[PBE0-D3(BJ)//ωB97X-D3(BJ)] the gas-phase dissociative electron attachment e⁻ + Sb(SiMe3)2 → Sb(SiMe3) + SiMe3⁻ (remark: not checked against measurements): 0 K thermochemical limit for the reaction = 1.80 eV
[detailed balance with unit sticking on RPBE//rev-vdW-DF2] HF on the silicon-terminated (021) surface of C49-phase TiSi2 (lattice parameters a < c < b) (remark: the same calculation in rev-vdW-DF2 missed its lab check on binding energies): log10 of the desorption rate constant in s⁻¹ at 200 °C = 13.5, log10 of the desorption rate constant in s⁻¹ at 300 °C = 13.5, log10 of the desorption rate constant in s⁻¹ at 400 °C = 13.5
[HSE06 on r²SCAN geometries] a-InGaZnO4 model prepared by cooling at 3 K/ps, O atom (bonded to 3 Ga at 1.87 to 1.93 Å), defect-free, quenched sample 8 (remark: such values missed their lab check; a learned potential made the glass): nuclear quadrupole coupling constant C_Q of ¹⁷O = 4.90 MHz
[r2SCAN] polar orthorhombic (Pca21) Hf0.5Zr0.5O2 with Mg on 3.12% of the cation sites and compensating vacancies on 1.56% of the O sites, (111) film at +1% biaxial strain, one quasi-random Zr16Hf15MgO63 cell, uniform polarization reversal through the tetragonal structure (remark: not checked against measurements; the tetragonal structure is distorted): transition-state energy for polarization switching, relative to the initial polar state = 42.5 meV per formula unit, total energy change on polarization reversal with the dopant configuration frozen = 8.4 meV per formula unit, Psp (half the switching charge along c) = 45.3 μC/cm2
[r²SCAN+rVV10] initially bare TiN(100), after replacing 11.2 N per nm² by 2 O each, removal of one surface atom as TiO2(g), 0.71 nm² cell (remark: not checked against measurements; a rebuilt layer, which a real surface needn't reach; an upper bound): ΔE_removal at the most favorable site found, with any ligands drawn from the surface = 8.53 eV
[B2GP-PLYP-D3(BJ)//ωB97X-D3(BJ)] gaseous GeHF2Cl, name: chlorodifluorogermane: vertical ionization potential = 12.67 eV
[r2SCAN] hafnium zirconate (Pc), platinum at the hafnium position (Pt_Hf), net spin 0 μB at charge 0 and 1 μB at charge -1 (remark: the host also self-traps holes; such barriers missed their lab check, and real ones can be far lower): classical hole capture barrier at charge -1 from the configuration coordinate diagram = 0.22 eV, Marcus activation energy for hole capture by the defect in charge state -1 = 0.07 eV
[LC-ωPBE-D3(BJ)/SMD//B3LYP-D4] process Ti(OH)3(OTi(OH)3) + H2O → Ti(OH)4 + Ti(OH)4 under aqueous conditions, undissociated molecules at 1 mol/L in pure water, no explicit solvent (remark: checked against only a few measurements): free-energy change ΔG from reactants to products at 25 °C = 12.0 kJ mol⁻¹
[r²SCAN+SOC] Li4Ba3Sb4 (Immm), r2SCAN structure, axes a < b < c (remark: without dispersion, so weakly bound layers or chains may lie too far apart; its Fermi surface is small, so slight doping could change this greatly; it has a gap, or nearly one, in some functional, so may be no metal): mean Fermi velocity vF = 2.73 ×10⁵ m/s
[ωB97M-V//ωB97X-D3(BJ)] gas-phase DEA pathway of SiH2(NH2)2 with SiH2(NH2)⁻ as the ionic fragment and NH2 as the neutral fragment (remark: not checked against measurements): 0 K thermochemical limit for the reaction = 3.57 eV
[a collision-limit estimate on PBE0-D3(BJ)] the gas-phase reaction WCl2(OiPr)4 → WCl(OiPr)4 + Cl (remark: not checked against measurements): common logarithm of an upper bound on the high-pressure-limit rate constant in s⁻¹ at 200 °C = -19.0, common logarithm of an upper bound on the high-pressure-limit rate constant in s⁻¹ at 300 °C = -12.7, common logarithm of an upper bound on the high-pressure-limit rate constant in s⁻¹ at 400 °C = -8.3
[HSE06] Cu3Au-type Ir3Sc, r2SCAN structure: mean Fermi velocity vF = 6.66 ×10⁵ m/s
[B3LYP-D4/C-PCM with no outer waters] [LaCl(H2O)7]²⁺(aq), square antiprismatic, singlet: O–H bond length for the most positively charged H = 0.970 Å, zero-point energy = 432.7 kJ mol⁻¹, co-ordination number of the lanthanum centre = 8
[r²SCAN+rVV10] Al(100) slab, initially bare, with O surface coverage of 18.9 atoms per square nanometre, 1.27 nm² cell (remark: a rebuilt layer, which a real surface needn't reach; from a provisional projection): mean ICOHP of the intact Al–Al back bonds before modification, for surface Al bonded to 2 O of the added atoms = -1.78 eV, post-modification mean ICOHP of surviving Al-Al back bonds at surface Al bonded to 2 added O = -1.42 eV
[scalar-relativistic r²SCAN] neutral Sr atom interacting with a neutral Bi atom in vacuum, lowest electronic state found, relative to the separate atoms (remark: not checked against measurements; lacks spin-orbit coupling, which matters here): interatomic potential at 1.1 Å = 196.9 eV, interatomic potential at 1.2 Å = 134.1 eV, interatomic potential at 1.3 Å = 92.84 eV, interatomic potential at 1.4 Å = 64.55 eV, interatomic potential at 1.5 Å = 44.99 eV, interatomic potential at 1.6 Å = 31.39 eV
[LAK on r²SCAN geometries] Ge-substituted GaAs (F-43m, 1.56% Ge occupancy on the As site, 3.4×10²⁰ cm⁻³), periodic array of neutral dopants, at the undoped r2SCAN lattice, no spin-orbit coupling (remark: the same calculation in HSE06 missed its lab check): Burstein–Moss shift ΔEBM (undoped host, rigid bands, same hole concentration) = 0.281 eV, optical hole mass with EF shifted rigidly in the undoped host bands to give the same hole count = 0.410 m₀, unscreened ħω_p (undoped host, rigid bands, same hole concentration) = 1.07 eV